Relaxed structures from a DFT study of these cases:
- the reaction Ga* + F* + CH3OH(g) → Ga(OCH3)* + HF(g) at a top Ga atom (originally bonded to 3 N and 3 F) on GaN(0001), with three F for every four top Ga atoms
- the reaction Ga* + F* + Si(CH3)3(OCH3)(g) → Ga(OCH3)* + SiF(CH3)3(g) at a top Ga atom (originally bonded to 3 N and 3 F) on GaN(0001), with three F for every four top Ga atoms
- a top Ga atom (originally bonded to 3 N and 3 F) carrying 1 OCH3 (the surface has 1 F fewer) on GaN(0001), with three F for every four top Ga atoms

They can include metastable forms and reference structures, such as a clean host or a free molecule. Learned potentials proposed many of the starting structures, and made any amorphous part.

A slab (CF11Ga64H15N64O), relaxed in r2SCAN+rVV10 with the first 76 atoms held:
156
Lattice="12.7081 0 0 -6.3541 11.0056 0 0 0 30" pbc="T T F"
H 1.577 0.924 6
H 4.777 0.924 6
H 7.931 0.924 6
H 11.131 0.924 6
H 0 3.655 6
H 6.354 3.655 6
H -1.6 6.427 6
H 1.6 6.427 6
H 4.754 6.427 6
H 7.954 6.427 6
H -3.177 9.158 6
H 3.177 9.158 6
N 1.592 0.915 7.02
N 4.763 0.915 7.02
N 7.946 0.915 7.02
N 11.117 0.915 7.02
N 0 3.672 7.02
N 3.177 3.668 6.953
N 6.354 3.672 7.02
N 9.531 3.668 6.953
N -1.585 6.418 7.02
N 1.586 6.418 7.02
N 4.769 6.418 7.02
N 7.94 6.418 7.02
N -3.177 9.175 7.02
N 0 9.171 6.953
N 3.177 9.175 7.02
N 6.354 9.171 6.953
Ga 0 1.834 7.64
Ga 6.354 1.834 7.64
Ga 3.177 1.913 7.603
Ga 9.531 1.913 7.603
Ga -1.657 4.546 7.603
Ga 1.657 4.546 7.603
Ga 4.697 4.546 7.603
Ga 8.011 4.546 7.603
Ga -3.177 7.337 7.64
Ga 3.177 7.337 7.64
Ga 0 7.416 7.603
Ga 6.354 7.416 7.603
Ga -4.834 10.049 7.603
Ga -1.52 10.049 7.603
Ga 1.52 10.049 7.603
Ga 4.834 10.049 7.603
N 0 1.834 9.559
N 3.177 1.834 9.559
N 6.354 1.834 9.559
N 9.531 1.834 9.559
N -1.589 4.586 9.559
N 1.589 4.586 9.559
N 4.766 4.586 9.559
N 7.943 4.586 9.559
N -3.177 7.337 9.559
N 0 7.337 9.559
N 3.177 7.337 9.559
N 6.354 7.337 9.559
N -4.766 10.088 9.559
N -1.589 10.088 9.559
N 1.589 10.088 9.559
N 4.766 10.088 9.559
Ga 1.589 0.917 10.197
Ga 4.766 0.917 10.197
Ga 7.943 0.917 10.197
Ga 11.12 0.917 10.197
Ga 0 3.668 10.197
Ga 3.177 3.668 10.197
Ga 6.354 3.668 10.197
Ga 9.531 3.668 10.197
Ga -1.589 6.42 10.197
Ga 1.588 6.42 10.197
Ga 4.765 6.42 10.197
Ga 7.943 6.42 10.197
Ga -3.177 9.171 10.197
Ga 0 9.171 10.197
Ga 3.177 9.171 10.197
Ga 6.354 9.171 10.197
N 7.933 0.93 12.106
N 11.114 0.915 12.131
N -0.029 3.635 12.148
N 6.346 3.689 12.146
N 9.517 3.689 12.15
N 1.584 6.397 12.119
N 4.767 6.443 12.132
N 0.013 9.146 12.127
N -3.146 9.165 12.132
N 3.175 9.166 12.092
N 6.358 9.176 12.115
N 1.601 0.943 12.17
N 4.76 0.918 12.177
N 3.192 3.649 12.172
N -1.595 6.412 12.162
N 7.95 6.432 12.161
Ga 1.57 4.556 12.744
Ga 3.158 7.353 12.747
Ga -4.75 10.083 12.717
Ga 1.603 10.094 12.729
Ga 4.749 10.073 12.745
Ga -0.021 1.804 12.835
Ga 6.367 1.848 12.783
Ga 9.517 1.843 12.758
Ga -1.598 4.578 12.827
Ga 4.764 4.624 12.797
Ga 7.93 4.598 12.825
Ga -3.171 7.347 12.829
Ga 0.008 7.315 12.793
Ga 6.358 7.358 12.792
Ga -1.547 10.073 12.792
Ga 3.189 1.832 12.889
N 3.109 7.378 14.645
N -4.732 10.045 14.611
N 4.729 10.036 14.647
N 1.632 10.105 14.61
N 6.402 1.872 14.701
N 9.499 1.852 14.673
N 1.534 4.52 14.656
N 6.358 7.398 14.749
N -1.476 10.033 14.745
N -0.058 1.741 14.819
N -1.603 4.571 14.803
N 7.908 4.616 14.801
N 4.759 4.708 14.755
N 0.037 7.279 14.752
N -3.164 7.377 14.805
N 3.204 1.834 15.025
Ga 10.976 0.804 15.338
Ga 1.656 6.349 15.289
Ga 4.699 6.603 15.343
Ga 0.177 9.127 15.334
Ga -3.134 9.249 15.322
Ga 6.334 9.261 15.293
Ga 1.538 0.768 15.428
Ga 4.933 0.849 15.443
Ga 7.964 0.846 15.362
Ga -0.016 3.604 15.378
Ga 9.495 3.649 15.377
Ga 6.3 3.684 15.369
Ga 3.171 3.808 15.383
Ga -1.575 6.422 15.409
Ga 7.93 6.463 15.404
Ga 3.145 9.183 15.486
O 9.578 0.026 16.638
F 2.884 5.424 16.64
F 6.359 0.216 16.685
F 4.522 8.082 16.681
F 1.507 8.571 16.69
F -6.148 10.664 16.676
F -3.248 10.413 16.781
F 5.575 3.262 16.967
F 9.392 3.277 17.11
F 0.45 3.438 17.085
F 7.73 6.611 17.15
F -1.441 6.663 17.151
C 9.6 0.065 18.089
H 9.6 1.105 18.413
H 4.141 10.56 18.443
H 2.357 10.559 18.458

A slab (CF11Ga64H15N64O), relaxed in r2SCAN+rVV10 with the first 76 atoms held:
156
Lattice="12.7081 0 0 -6.3541 11.0056 0 0 0 30" pbc="T T F"
H 1.577 0.924 6
H 4.777 0.924 6
H 7.931 0.924 6
H 11.131 0.924 6
H 0 3.655 6
H 6.354 3.655 6
H -1.6 6.427 6
H 1.6 6.427 6
H 4.754 6.427 6
H 7.954 6.427 6
H -3.177 9.158 6
H 3.177 9.158 6
N 1.592 0.915 7.02
N 4.763 0.915 7.02
N 7.946 0.915 7.02
N 11.117 0.915 7.02
N 0 3.672 7.02
N 3.177 3.668 6.953
N 6.354 3.672 7.02
N 9.531 3.668 6.953
N -1.585 6.418 7.02
N 1.586 6.418 7.02
N 4.769 6.418 7.02
N 7.94 6.418 7.02
N -3.177 9.175 7.02
N 0 9.171 6.953
N 3.177 9.175 7.02
N 6.354 9.171 6.953
Ga 0 1.834 7.64
Ga 6.354 1.834 7.64
Ga 3.177 1.913 7.603
Ga 9.531 1.913 7.603
Ga -1.657 4.546 7.603
Ga 1.657 4.546 7.603
Ga 4.697 4.546 7.603
Ga 8.011 4.546 7.603
Ga -3.177 7.337 7.64
Ga 3.177 7.337 7.64
Ga 0 7.416 7.603
Ga 6.354 7.416 7.603
Ga -4.834 10.049 7.603
Ga -1.52 10.049 7.603
Ga 1.52 10.049 7.603
Ga 4.834 10.049 7.603
N 0 1.834 9.559
N 3.177 1.834 9.559
N 6.354 1.834 9.559
N 9.531 1.834 9.559
N -1.589 4.586 9.559
N 1.589 4.586 9.559
N 4.766 4.586 9.559
N 7.943 4.586 9.559
N -3.177 7.337 9.559
N 0 7.337 9.559
N 3.177 7.337 9.559
N 6.354 7.337 9.559
N -4.766 10.088 9.559
N -1.589 10.088 9.559
N 1.589 10.088 9.559
N 4.766 10.088 9.559
Ga 1.589 0.917 10.197
Ga 4.766 0.917 10.197
Ga 7.943 0.917 10.197
Ga 11.12 0.917 10.197
Ga 0 3.668 10.197
Ga 3.177 3.668 10.197
Ga 6.354 3.668 10.197
Ga 9.531 3.668 10.197
Ga -1.589 6.42 10.197
Ga 1.588 6.42 10.197
Ga 4.765 6.42 10.197
Ga 7.943 6.42 10.197
Ga -3.177 9.171 10.197
Ga 0 9.171 10.197
Ga 3.177 9.171 10.197
Ga 6.354 9.171 10.197
N 7.933 0.921 12.114
N 11.101 0.911 12.133
N -0.017 3.647 12.145
N 6.341 3.696 12.133
N -1.6 6.399 12.149
N 1.585 6.408 12.106
N 4.778 6.444 12.126
N -3.137 9.159 12.146
N 0.008 9.164 12.132
N 3.18 9.168 12.092
N 6.377 9.178 12.121
N 1.596 0.941 12.17
N 4.739 0.918 12.171
N 3.181 3.66 12.178
N 9.518 3.669 12.163
N 7.955 6.422 12.161
Ga 6.349 1.852 12.727
Ga 3.164 7.347 12.735
Ga -4.731 10.086 12.742
Ga 1.61 10.082 12.744
Ga 4.761 10.064 12.742
Ga -0.033 1.813 12.805
Ga 9.51 1.829 12.791
Ga -1.593 4.569 12.825
Ga 1.57 4.587 12.775
Ga 4.757 4.629 12.795
Ga 7.931 4.587 12.824
Ga -3.166 7.333 12.833
Ga 0.002 7.319 12.76
Ga 6.369 7.356 12.792
Ga -1.551 10.082 12.823
Ga 3.174 1.845 12.889
N 6.369 1.889 14.622
N 3.141 7.367 14.615
N 4.762 10.01 14.643
N 1.652 10.088 14.646
N 9.474 1.808 14.749
N 1.531 4.603 14.692
N 4.755 4.713 14.747
N 0.005 7.296 14.677
N 6.386 7.399 14.75
N -4.682 10.073 14.653
N -0.101 1.765 14.762
N -1.597 4.543 14.801
N 7.902 4.581 14.8
N -3.155 7.335 14.807
N -1.477 10.077 14.804
N 3.168 1.855 15.034
Ga 10.991 0.768 15.342
Ga 7.871 0.857 15.294
Ga 6.269 3.675 15.334
Ga 4.718 6.598 15.335
Ga 0.172 9.103 15.337
Ga 6.38 9.266 15.287
Ga 1.473 0.838 15.391
Ga 4.918 0.928 15.422
Ga 0.013 3.614 15.369
Ga 9.498 3.638 15.401
Ga 3.15 3.848 15.438
Ga -1.552 6.399 15.38
Ga 7.935 6.432 15.407
Ga 1.643 6.466 15.363
Ga -3.113 9.193 15.375
Ga 3.181 9.14 15.488
O 1.545 8.297 16.639
F -6.134 10.783 16.643
F 6.524 0.336 16.672
F 2.963 5.405 16.683
F 4.537 8.025 16.691
F 3.449 10.883 16.682
F 5.365 3.047 16.82
F 0.737 3.207 16.97
F 9.466 3.393 17.148
F -1.187 6.508 17.114
F -3.185 9.738 17.067
F 7.668 6.443 17.151
C 1.497 8.303 18.09
H 0.597 7.783 18.414
H 1.488 9.336 18.44
H 2.384 7.794 18.464

A slab (CF11Ga64H15N64O), relaxed in r2SCAN+rVV10 with the first 76 atoms held:
156
Lattice="12.7081 0 0 -6.3541 11.0056 0 0 0 30" pbc="T T F"
H 1.577 0.924 6
H 4.777 0.924 6
H 7.931 0.924 6
H 11.131 0.924 6
H 0 3.655 6
H 6.354 3.655 6
H -1.6 6.427 6
H 1.6 6.427 6
H 4.754 6.427 6
H 7.954 6.427 6
H -3.177 9.158 6
H 3.177 9.158 6
N 1.592 0.915 7.02
N 4.763 0.915 7.02
N 7.946 0.915 7.02
N 11.117 0.915 7.02
N 0 3.672 7.02
N 3.177 3.668 6.953
N 6.354 3.672 7.02
N 9.531 3.668 6.953
N -1.585 6.418 7.02
N 1.586 6.418 7.02
N 4.769 6.418 7.02
N 7.94 6.418 7.02
N -3.177 9.175 7.02
N 0 9.171 6.953
N 3.177 9.175 7.02
N 6.354 9.171 6.953
Ga 0 1.834 7.64
Ga 6.354 1.834 7.64
Ga 3.177 1.913 7.603
Ga 9.531 1.913 7.603
Ga -1.657 4.546 7.603
Ga 1.657 4.546 7.603
Ga 4.697 4.546 7.603
Ga 8.011 4.546 7.603
Ga -3.177 7.337 7.64
Ga 3.177 7.337 7.64
Ga 0 7.416 7.603
Ga 6.354 7.416 7.603
Ga -4.834 10.049 7.603
Ga -1.52 10.049 7.603
Ga 1.52 10.049 7.603
Ga 4.834 10.049 7.603
N 0 1.834 9.559
N 3.177 1.834 9.559
N 6.354 1.834 9.559
N 9.531 1.834 9.559
N -1.589 4.586 9.559
N 1.589 4.586 9.559
N 4.766 4.586 9.559
N 7.943 4.586 9.559
N -3.177 7.337 9.559
N 0 7.337 9.559
N 3.177 7.337 9.559
N 6.354 7.337 9.559
N -4.766 10.088 9.559
N -1.589 10.088 9.559
N 1.589 10.088 9.559
N 4.766 10.088 9.559
Ga 1.589 0.917 10.197
Ga 4.766 0.917 10.197
Ga 7.943 0.917 10.197
Ga 11.12 0.917 10.197
Ga 0 3.668 10.197
Ga 3.177 3.668 10.197
Ga 6.354 3.668 10.197
Ga 9.531 3.668 10.197
Ga -1.589 6.42 10.197
Ga 1.588 6.42 10.197
Ga 4.765 6.42 10.197
Ga 7.943 6.42 10.197
Ga -3.177 9.171 10.197
Ga 0 9.171 10.197
Ga 3.177 9.171 10.197
Ga 6.354 9.171 10.197
N 7.924 0.929 12.115
N 11.089 0.901 12.131
N -0.011 3.636 12.13
N 6.342 3.704 12.139
N -1.59 6.397 12.141
N 1.586 6.41 12.1
N 4.776 6.445 12.141
N 0.009 9.179 12.117
N 3.179 9.157 12.097
N 6.385 9.178 12.131
N 1.595 0.935 12.173
N 4.738 0.923 12.17
N 3.183 3.665 12.177
N 9.516 3.663 12.154
N 7.964 6.427 12.168
N -3.144 9.152 12.156
Ga 6.344 1.864 12.737
Ga 0.011 7.337 12.733
Ga 1.613 10.089 12.733
Ga 4.759 10.055 12.746
Ga -0.042 1.804 12.793
Ga 9.504 1.827 12.792
Ga -1.586 4.554 12.788
Ga 1.566 4.591 12.765
Ga 4.756 4.628 12.817
Ga 7.938 4.591 12.823
Ga -3.147 7.322 12.841
Ga 3.153 7.338 12.77
Ga 6.373 7.355 12.804
Ga -4.729 10.091 12.777
Ga -1.556 10.082 12.802
Ga 3.168 1.851 12.882
N 6.349 1.91 14.644
N 0.012 7.362 14.631
N 1.66 10.105 14.629
N -0.141 1.755 14.733
N -1.58 4.511 14.743
N 1.51 4.607 14.666
N 3.101 7.337 14.658
N 4.758 9.993 14.651
N -4.67 10.095 14.707
N 9.454 1.809 14.753
N 7.932 4.59 14.793
N 4.746 4.699 14.784
N -3.088 7.298 14.841
N 6.402 7.393 14.772
N -1.489 10.076 14.776
N 3.175 1.863 15.011
Ga 10.97 0.758 15.338
Ga 4.887 0.909 15.334
Ga 7.853 0.864 15.299
Ga -1.441 6.34 15.307
Ga 4.709 6.595 15.345
Ga 0.174 9.146 15.317
Ga 6.385 9.271 15.301
Ga 1.444 0.907 15.448
Ga 0.036 3.597 15.353
Ga 9.521 3.638 15.38
Ga 6.304 3.709 15.367
Ga 3.102 3.853 15.43
Ga 7.966 6.43 15.418
Ga -3.101 9.173 15.38
Ga 1.557 6.445 15.459
Ga 3.164 9.126 15.483
O 1.513 8.342 16.648
F 6.53 0.29 16.653
F 2.88 5.353 16.716
F -0.24 5.876 16.731
F 4.54 8.007 16.707
F -6.156 10.82 16.662
F 3.44 10.881 16.683
F 1.086 2.857 16.753
F 5.824 3.307 17.037
F 9.774 3.468 17.123
F -3.044 9.49 17.124
F 7.822 6.478 17.174
C 1.478 8.402 18.095
H 1.39 9.441 18.41
H 0.628 7.823 18.457
H 2.404 7.975 18.479

A slab (CF11Ga64H15N64O), relaxed in r2SCAN+rVV10 with the first 76 atoms held:
156
Lattice="12.7081 0 0 -6.3541 11.0056 0 0 0 30" pbc="T T F"
H 1.577 0.924 6
H 4.777 0.924 6
H 7.931 0.924 6
H 11.131 0.924 6
H 0 3.655 6
H 6.354 3.655 6
H -1.6 6.427 6
H 1.6 6.427 6
H 4.754 6.427 6
H 7.954 6.427 6
H -3.177 9.158 6
H 3.177 9.158 6
N 1.592 0.915 7.02
N 4.763 0.915 7.02
N 7.946 0.915 7.02
N 11.117 0.915 7.02
N 0 3.672 7.02
N 3.177 3.668 6.953
N 6.354 3.672 7.02
N 9.531 3.668 6.953
N -1.585 6.418 7.02
N 1.586 6.418 7.02
N 4.769 6.418 7.02
N 7.94 6.418 7.02
N -3.177 9.175 7.02
N 0 9.171 6.953
N 3.177 9.175 7.02
N 6.354 9.171 6.953
Ga 0 1.834 7.64
Ga 6.354 1.834 7.64
Ga 3.177 1.913 7.603
Ga 9.531 1.913 7.603
Ga -1.657 4.546 7.603
Ga 1.657 4.546 7.603
Ga 4.697 4.546 7.603
Ga 8.011 4.546 7.603
Ga -3.177 7.337 7.64
Ga 3.177 7.337 7.64
Ga 0 7.416 7.603
Ga 6.354 7.416 7.603
Ga -4.834 10.049 7.603
Ga -1.52 10.049 7.603
Ga 1.52 10.049 7.603
Ga 4.834 10.049 7.603
N 0 1.834 9.559
N 3.177 1.834 9.559
N 6.354 1.834 9.559
N 9.531 1.834 9.559
N -1.589 4.586 9.559
N 1.589 4.586 9.559
N 4.766 4.586 9.559
N 7.943 4.586 9.559
N -3.177 7.337 9.559
N 0 7.337 9.559
N 3.177 7.337 9.559
N 6.354 7.337 9.559
N -4.766 10.088 9.559
N -1.589 10.088 9.559
N 1.589 10.088 9.559
N 4.766 10.088 9.559
Ga 1.589 0.917 10.197
Ga 4.766 0.917 10.197
Ga 7.943 0.917 10.197
Ga 11.12 0.917 10.197
Ga 0 3.668 10.197
Ga 3.177 3.668 10.197
Ga 6.354 3.668 10.197
Ga 9.531 3.668 10.197
Ga -1.589 6.42 10.197
Ga 1.588 6.42 10.197
Ga 4.765 6.42 10.197
Ga 7.943 6.42 10.197
Ga -3.177 9.171 10.197
Ga 0 9.171 10.197
Ga 3.177 9.171 10.197
Ga 6.354 9.171 10.197
N 7.924 0.93 12.104
N 11.092 0.901 12.121
N -0.014 3.632 12.126
N 6.346 3.703 12.143
N 9.518 3.672 12.146
N -1.59 6.399 12.146
N 1.588 6.405 12.109
N 0.004 9.173 12.114
N 3.173 9.152 12.101
N 6.381 9.179 12.132
N 1.6 0.937 12.174
N 4.75 0.924 12.171
N 3.194 3.658 12.172
N 7.959 6.432 12.17
N 4.764 6.452 12.155
N -3.15 9.154 12.156
Ga 1.572 4.572 12.742
Ga 0.012 7.337 12.736
Ga 1.605 10.095 12.722
Ga 4.755 10.059 12.741
Ga -0.041 1.799 12.79
Ga 9.504 1.83 12.768
Ga 6.357 1.862 12.757
Ga -1.585 4.554 12.785
Ga 4.761 4.629 12.82
Ga 7.941 4.594 12.822
Ga -3.15 7.326 12.841
Ga 3.142 7.343 12.802
Ga 6.367 7.358 12.811
Ga -4.735 10.093 12.782
Ga -1.56 10.082 12.798
Ga 3.181 1.843 12.886
N 1.528 4.549 14.638
N 0.024 7.354 14.644
N 4.744 10.008 14.641
N 1.636 10.107 14.606
N -0.14 1.745 14.729
N 9.463 1.826 14.696
N 6.386 1.905 14.666
N -1.571 4.513 14.749
N 3.062 7.348 14.724
N -4.685 10.1 14.714
N 7.945 4.6 14.793
N 4.757 4.705 14.788
N -3.086 7.304 14.845
N 6.392 7.399 14.781
N -1.5 10.068 14.762
N 3.201 1.847 15.015
Ga 10.955 0.777 15.334
Ga -1.437 6.34 15.294
Ga 0.156 9.155 15.298
Ga 6.364 9.281 15.314
Ga 7.912 0.845 15.352
Ga 4.928 0.891 15.361
Ga 0.04 3.579 15.351
Ga 9.525 3.629 15.359
Ga 6.323 3.709 15.367
Ga 3.129 3.823 15.416
Ga 1.534 6.347 15.423
Ga 7.964 6.437 15.42
Ga 4.699 6.606 15.37
Ga -3.111 9.182 15.38
Ga 1.452 0.915 15.451
Ga 3.149 9.178 15.478
O 3.258 10.946 16.644
F 6.426 0.297 16.658
F 1.085 2.793 16.747
F 2.867 5.305 16.702
F -0.093 5.799 16.665
F 4.558 8.059 16.71
F 1.355 8.537 16.696
F -6.202 10.79 16.674
F 9.812 3.335 17.092
F 5.906 3.369 17.064
F -3.075 9.528 17.119
F 7.853 6.475 17.178
C 3.306 10.973 18.092
H 9.673 1.006 18.422
H 4.203 10.456 18.434
H 2.419 10.469 18.474
